Simulation summary

crystal	system	method	remark	shift in electron barrier height (positive if the EWF increases) [eV]
extra O atom at an interstitial site in a stack of amorphous HfO2 between TaN(001) electrodes	embedded 3.3 Å in the electrode at interface 1, 8.0×10¹³ cm⁻²	DFT-PBEsol	one site in one model; includes a wider rearrangement of the stack; only its sign was checked against measurements	0.04
a Ti vacancy in a stack of orthorhombic Hf0.5Zr0.5O2 between TiN(111) electrodes with 5.6 more O per nm²	2.3 Å inside the electrode from interface 1, at a site bonded to 6 N, 6.3×10¹³ per cm²	DFT-r2SCAN	one site in one model; the oxide holds a little charge at the Fermi level; only its sign was checked against measurements	0.02
substitutional Si on the Mo site in the Mo(110)/amorphous Al2O3/Mo(110) stack with 6.2 extra O atoms per nm²	topmost electrode plane facing the oxide at interface 1, 6 Mo + 3 O ligands, N_s = 8.9×10¹³ cm⁻²	LAK	one site in one model; only its sign was checked against measurements	0.22
interstitial H in a stack of amorphous HfO2 between W(110) electrodes with 6.2 more O per nm²	3.8 Å inside the electrode from interface 1, 8.8×10¹³ per cm²	DFT-r2SCAN	one site in one model; only its sign was checked against measurements	0.00
N replacing O in the TiN(111)/m-HfO2(001)/TiN(111) MIM stack	interface 1, 1.1 Å from the electrode's outermost plane, site bonded to 2 Hf and 1 Ti, 6.3×10¹³ /cm²	DFT-PBEsol	one site in one model; the defect moves or rebonds away from this site; the oxide holds a little charge at the Fermi level; only its sign was checked against measurements	-0.02